First-principles data

ordered SnS₁.₅Se₀.₅ [C2/m], arsenic dopant on a sulfur site (As_S) (site 2 of 3), with 8.33% arsenic | LDA (remark: doubtful) | net spin moment of the cell: 0.000 μB | largest spin moment on one atom: 0.000 μB
Al1 As1 N2 O1(010) [Cc], 11.6 Å thin film | r2SCAN+D3(BJ)-ATM (remark: doubtful: it includes the strain energy of another functional's geometry) | surface energy: 1.7 J/m2